First-principles data

With r2SCAN meta-GGA, we obtain for a dilute I solute in Hf3ZrC2 (R-3m) an enthalpy of solution of I substituting for C of 3.58 eV, a solution energy of I on the C site at saturation of 5.16 eV and an I_C defect relaxation volume ΔV$_{rel}$ of 19.6 Å^3.